| Compound | Symmetry | System | Functional | Number of singly occupied orbitals in the +2 charge state | Number of singly occupied orbitals in the +1 charge state | Number of singly occupied orbitals in the 0 charge state | on-site magnetic moment of Sn in the +1 charge state, integrated over the PAW sphere [μB] |
|---|---|---|---|---|---|---|---|
| Zn4SeS3 | P-43m | Sn on Zn's site, an ordered alloy | r2SCAN meta-GGA | 0.0 | 1 | 0.0 | 0.19 |